DFT results

Within DFT (LDA), a freestanding sheet of ZrSnSe$_{4}$ (isotropic in-plane strain of +0.8%) is found to have an average DOS within approximately ±0.2 eV of the Fermi level of 0.208 states/eV per atom, a strain-induced change in total energy of 1.143 meV per atom and an avg. in-plane σ$_{2D}$ (tension > 0) of 0.587 N/m.